DFT results

WC predicts that In3Pd2Y [P6/mmm] has an average DOS within approximately ±0.2 eV of the Fermi level of 0.426 states/eV per atom.

DFT-PBEsol gives double perovskite TaLaCa2O6 a m_e* of 1.14 m0.

hybrid DFT (HSE06) gives In4Al2P3Sb2As [R3] (-2.25% biaxial strain in the (10-10) plane) an average volume per atom of 26 Å3/atom.

SCAN predicts that Pd4MnW [P4/mmm] (remark: not the ground state) has a net magnetic moment μ of 0.8 μB/atom.